## PaPd5Hg2 in P4/mmm
r²SCAN results
bulk modulus: 137 GPa

## Zr4YC4N in I4/mmm, #139
GGA-PBEsol results
bulk modulus: 219 GPa

## anti-ThCr2Si2-type BiLa2O2
r2SCAN+rVV10 results
bulk modulus: 67 GPa

## BeZr2B3 in R-3, #148
r²SCAN results
bulk modulus: 207 GPa

## Y2Ba3Ge3O12 in Ia-3d, #230
r²SCAN results
bulk modulus: 110 GPa

## Al2Ga4BeMg2Te12 in C2, #5
r²SCAN results
bulk modulus: 33 GPa

## ZnZr2N in P6_3/mmc, #194
r²SCAN results
bulk modulus: 137 GPa

## TaAuCuAgTe4 in P-42m, #111
r2SCAN+rVV10 results
bulk modulus: 30 GPa

## delta-V2LiO5
r²SCAN results
bulk modulus: 78 GPa

## V4TlSe4S4 in Cm, #8
r²SCAN results
bulk modulus: 26 GPa

## Mo3Ir2O12 in P2_13, #198
r2SCAN+U results
bulk modulus: 75 GPa

## Bi7IrP8O32 in P1, #1
r2SCAN+rVV10 results
bulk modulus: 108 GPa

## InAgF6 in R-3, #148
r2SCAN+rVV10 results
bulk modulus: 43 GPa

## Ru6Bi4O19 in P1, #1
r²SCAN results
bulk modulus: 81 GPa

## TiCrN2 in I4_1/amd, #141
r²SCAN results
bulk modulus: 276 GPa

## YNa10Sb9Te20 in C2/c, #15
r2SCAN+rVV10 results
bulk modulus: 35 GPa

## InCdNaBr4 in Pnma, #62
r²SCAN results
bulk modulus: 19 GPa

## Ti2YLaS6 in P2_1/m, #11
r²SCAN results
bulk modulus: 81 GPa

## AlHf2TaO8 in P2
r²SCAN results
bulk modulus: 190 GPa

## pyrite-type RuO2
r²SCAN results
bulk modulus: 267 GPa
experiment: bulk modulus = 399 GPa (cubic Pa-3)

## ordered CdSn0.5Ge0.5N2 in I-42m, #121
r²SCAN results
bulk modulus: 148 GPa

## Y2PdN in Cmcm
LDA results
bulk modulus: 116 GPa

## ZrC8 in P6/mmm, #191
r²SCAN results
bulk modulus: 216 GPa

## Al7Ni4Se2 in R-3m, #166
r²SCAN results
bulk modulus: 105 GPa